Tl2AlF5 [Cmcm, #63], indium substituting for thallium, substituted fraction x = 1/8 / DD-r²SCANH / calculated largest energy gap near the Fermi level: 5.669 eV / calculated E_gap (HOMO-LUMO): 5.669 eV
MgPb2S2Se [I4/mmm, #139], antimony substituting for selenium, substituted fraction x = 1/5 / r²SCAN+rVV10 (remark: doubtful: the moment doesn't fit the electron count, so bands are partly filled on this k-mesh) / calculated largest energy gap near the Fermi level: 0.869 eV / calculated E_gap (HOMO-LUMO): 0.000 eV